Calculated properties

Formula	System	Functional	Remark	Result
amorphous In-Zn oxide (In:Zn = 2:1)	O atom (bonded to 2 In and 2 Zn; 2.61 Å from the defect) at interstitial H (charge -1; as H on metal; nearest metals In at 1.8 Å, In at 2.1 Å, In at 2.4 Å, Zn at 3.0 Å and Zn at 3.1 Å)	LAK on r²SCAN geometries	such values missed their lab check; a learned potential made the glass; usually not the lowest form at this charge	electric quadrupole coupling constant C_Q of the O-17 nucleus 2.61 MHz
amorphous In-Ga-Zn oxide (In:Ga:Zn = 3:2:1)	O atom (bonded to 2 In, 1 Ga and 1 Zn; 2.47 Å from the defect) at interstitial H (charge +1; as a hydroxyl; nearest metals Ga at 2.4 Å, Ga at 2.6 Å, Ga at 2.6 Å, In at 2.6 Å and In at 2.9 Å)	r²SCAN	such values missed their lab check; a learned potential made the glass	electric quadrupole coupling constant C_Q of the O-17 nucleus 2.81 MHz; asymmetry parameter η of the electric field gradient tensor 0.84
amorphous indium zinc oxide with an atomic In:Zn ratio of 1:5	O atom (bonded to 4 Zn; 3.44 Å from the defect) at an O vacancy (charge +2; the missing O was bonded to 1 In and 3 Zn; nearest metals Zn at 2.0 Å, Zn at 2.2 Å, Zn at 2.5 Å, In at 2.6 Å and In at 3.3 Å)	HSE06 on r²SCAN geometries	such values missed their lab check; a learned potential made the glass	electric quadrupole coupling constant C_Q of the O-17 nucleus -1.46 MHz
amorphous indium gallium oxide with an atomic In:Ga ratio of 1:5	O atom (bonded to 1 In and 2 Ga; 3.02 Å from the defect) at interstitial H (charge -1; as H on metal; nearest metals Ga at 1.6 Å, Ga at 2.3 Å, Ga at 2.4 Å, Ga at 2.8 Å and Ga at 3.0 Å)	r²SCAN	such values missed their lab check; a learned potential made the glass; usually not the lowest form at this charge	electric quadrupole coupling constant C_Q of the O-17 nucleus 4.57 MHz; asymmetry parameter η of the electric field gradient tensor 0.59
amorphous Ga2O3	O atom (bonded to 2 Ga; 3.79 Å from the defect) at interstitial H (charge +1; as a hydroxyl; nearest metals Ga at 2.4 Å, Ga at 2.7 Å, Ga at 3.1 Å, Ga at 3.3 Å and Ga at 3.3 Å)	LAK on r²SCAN geometries	such values missed their lab check; a learned potential made the glass	electric quadrupole coupling constant C_Q of the O-17 nucleus -5.70 MHz
amorphous mixed oxide of indium, gallium and zinc in the atomic proportions 3:1:1	O atom (bonded to 3 In and 1 Ga; 2.61 Å from the defect) at interstitial H (charge -1; as a hydroxyl; nearest metals Zn at 2.3 Å, In at 2.4 Å, In at 2.5 Å, In at 3.0 Å and In at 3.2 Å)	r²SCAN	such values missed their lab check; a learned potential made the glass; it may ionize in a larger cell; metals trap two of the electrons, and in HSE06 such forms are almost never as stable as charge +1	electric quadrupole coupling constant C_Q of the O-17 nucleus 3.53 MHz; asymmetry parameter η of the electric field gradient tensor 0.52
amorphous mixed oxide of indium, gallium and zinc in the atomic proportions 2:3:1	O atom (bonded to 3 Ga and 1 Zn; to 2 Ga and 1 Zn without the defect; 3.70 Å from the defect) at an O vacancy (charge +2; the missing O was bonded to 2 In, 1 Ga and 1 Zn; nearest metals In at 2.0 Å, Zn at 2.0 Å, In at 2.4 Å, Ga at 2.6 Å and Ga at 3.6 Å)	LAK on r²SCAN geometries	such values missed their lab check; a learned potential made the glass	electric quadrupole coupling constant C_Q of the O-17 nucleus -3.88 MHz
amorphous mixed oxide of indium, gallium and zinc in the atomic proportions 1:1:2	O atom (bonded to 1 Ga and 2 Zn; 3.97 Å from the defect) at interstitial H (charge +1; as a hydroxyl; nearest metals Zn at 2.4 Å, Zn at 2.6 Å, Ga at 2.6 Å, In at 2.8 Å and Ga at 2.8 Å)	r²SCAN	such values missed their lab check; a learned potential made the glass	electric quadrupole coupling constant C_Q of the O-17 nucleus 4.34 MHz; asymmetry parameter η of the electric field gradient tensor 0.21
amorphous mixed oxide of indium, gallium and zinc in the atomic proportions 1:4:1	O atom (bonded to 3 Ga at 1.84 to 1.98 Å), pristine structure from quench run 8	HSE06 on r²SCAN geometries	such values missed their lab check; a learned potential made the glass	electric quadrupole coupling constant C_Q of the O-17 nucleus 5.72 MHz
amorphous indium gallium oxide with an atomic In:Ga ratio of 2:1	O atom (bonded to 3 In and 1 Ga; 3.55 Å from the defect) at interstitial H (charge -1; as a hydroxyl; nearest metals In at 2.4 Å, In at 2.5 Å, In at 2.5 Å, In at 2.9 Å and Ga at 3.2 Å)	LAK on r²SCAN geometries	such values missed their lab check; a learned potential made the glass; it may ionize in a larger cell; metals trap two of the electrons, and in HSE06 such forms are almost never as stable as charge +1; includes a lasting rearrangement of the glass	electric quadrupole coupling constant C_Q of the O-17 nucleus 3.01 MHz
amorphous indium gallium oxide with an atomic In:Ga ratio of 1:1	O atom (bonded to 2 In and 2 Ga; to 1 In and 2 Ga without the defect; 4.00 Å from the defect) at interstitial H (charge +1; as a hydroxyl; nearest metals Ga at 2.5 Å, In at 2.7 Å, In at 2.7 Å, Ga at 2.8 Å and In at 3.1 Å)	HSE06 on r²SCAN geometries	such values missed their lab check; a learned potential made the glass	electric quadrupole coupling constant C_Q of the O-17 nucleus 3.73 MHz
amorphous Ga-Zn oxide (Ga:Zn = 5:1)	O atom (bonded to 3 Ga; 2.50 Å from the defect) (the lower in coupling of 2 such) at an O vacancy holding two H (charge +2; as one H on metal and a hydroxyl; the missing O was bonded to 3 Ga; nearest metals Ga at 1.8 Å, Ga at 2.0 Å, Ga at 2.2 Å, Ga at 3.1 Å and Zn at 3.6 Å)	LAK on r²SCAN geometries	such values missed their lab check; a learned potential made the glass	electric quadrupole coupling constant C_Q of the O-17 nucleus 2.04 MHz
amorphous mixed oxide of indium, gallium and zinc in the atomic proportions 2:1:1	O atom (bonded to 2 In and 1 Ga; 2.51 Å from the defect) at an O vacancy holding one H (charge -1; as H on metal; the missing O was bonded to 1 In, 1 Ga and 1 Zn; nearest metals Ga at 1.5 Å, In at 1.9 Å, Zn at 2.4 Å, Ga at 3.4 Å and Ga at 3.6 Å)	HSE06 on r²SCAN geometries	such values missed their lab check; a learned potential made the glass; it may ionize in a larger cell; metals trap two of the electrons, and in HSE06 such forms are almost never as stable as charge +1	electric quadrupole coupling constant C_Q of the O-17 nucleus 2.74 MHz
amorphous gallium zinc oxide with an atomic Ga:Zn ratio of 2:1	O atom (bonded to 3 Ga at 1.84 to 1.93 Å), pristine structure from quench run 8	r²SCAN	such values missed their lab check; a learned potential made the glass	electric quadrupole coupling constant C_Q of the O-17 nucleus 5.12 MHz; asymmetry parameter η of the electric field gradient tensor 0.60
amorphous mixed oxide of indium, gallium and zinc in the atomic proportions 2:1:3	O atom (bonded to 1 In, 2 Ga and 1 Zn; 3.25 Å from the defect) at interstitial H (charge +1; as a hydroxyl; nearest metals In at 2.5 Å, In at 2.6 Å, Ga at 2.6 Å, Zn at 2.7 Å and In at 2.7 Å)	LAK on r²SCAN geometries	such values missed their lab check; a learned potential made the glass	electric quadrupole coupling constant C_Q of the O-17 nucleus -2.39 MHz
amorphous gallium zinc oxide with an atomic Ga:Zn ratio of 1:1	O atom (bonded to 3 Zn; 3.20 Å from the defect) at an O vacancy holding one H (charge +1; as H on metal; the missing O was bonded to 1 Ga and 2 Zn; nearest metals Ga at 1.7 Å, Zn at 2.0 Å, Zn at 2.2 Å, Zn at 2.9 Å and Zn at 3.8 Å)	HSE06 on r²SCAN geometries	such values missed their lab check; a learned potential made the glass	electric quadrupole coupling constant C_Q of the O-17 nucleus 5.50 MHz